Compound & Space group & System & Theory & Remark & Result \\
\hline
Cu2CdSiS4 & Pmn21 & Ga atom occupying a Cd lattice site, 1 out of 4 & DFT-r2SCAN & - & total spin magnetic moment of the cell 1 μ_B; maximum site-projected spin moment 0.244 μ_B \\
Ca3Ga2O6 & I4/mmm & N substituting for O (2-fold site), 4.17% N & r2SCAN+D3(BJ)-ATM & - & total spin magnetic moment of the cell 1 μ_B; maximum site-projected spin moment 0.646 μ_B \\
Ca2Al2O5 (dicalcium aluminate) & Ima2 & W atom occupying an Al lattice site (4-fold site), 1 out of 8 & r2SCAN+rVV10 & - & total spin magnetic moment of the cell 1 μ_B; maximum site-projected spin moment 0.399 μ_B \\
La3Fe5O12 garnet & - & Ba atom occupying a La lattice site, 1 out of 12 & TM & doubtful & total spin magnetic moment of the cell 59 μ_B; maximum site-projected spin moment 3.760 μ_B \\
cubic BZO & - & Br atom occupying an O lattice site, 1 out of 24 & DFT-PBEsol & doubtful & total spin magnetic moment of the cell 0.220 μ_B; maximum site-projected spin moment 0.024 μ_B \\
Mg4CdTe5 & Cm & neutral Mg monovacancy (site 3 of 4), supercell size: 30 atoms & LAK & - & total spin magnetic moment of the cell 2 μ_B; maximum site-projected spin moment 0.283 μ_B \\
In7AlP4As4 & Pm & neutral In monovacancy (site 7 of 7), supercell size: 32 atoms & r2SCAN+D3(BJ)-ATM & doubtful: the moment doesn't fit the electron count, so bands are partly filled on this k-mesh & total spin magnetic moment of the cell 1.556 μ_B; maximum site-projected spin moment 0.342 μ_B \\
YFBr2 & - & neutral Y monovacancy in a sheet, supercell size: 36 atoms & DFT-PBEsol & - & total spin magnetic moment of the cell 1 μ_B; maximum site-projected spin moment 0.189 μ_B \\
tetragonal scheelite BVO & I41/a & Te atom occupying a vanadium lattice site, 1 out of 4 & DFT-r2SCAN & - & total spin magnetic moment of the cell 1 μ_B; maximum site-projected spin moment 0.207 μ_B \\
MgCu2O4 & Imma & N atom occupying an O lattice site (next to 2 Cu and 2 Mg), 6.25% N substitution & DFT-PBEsol & doubtful & total spin magnetic moment of the cell 2.497 μ_B \\
SiO2 (silicon dioxide) & C2/c & vanadium atom occupying a Si lattice site (site 2 of 2), 1 out of 18 & MS1 & - & total spin magnetic moment of the cell 1 μ_B; maximum site-projected spin moment 0.940 μ_B \\
gamma-GaSe & R3m & Mo substituting for Se (site 2 of 2), 1 in 14 & HLE16 & - & total spin magnetic moment of the cell 4.001 μ_B; maximum site-projected spin moment 3.434 μ_B \\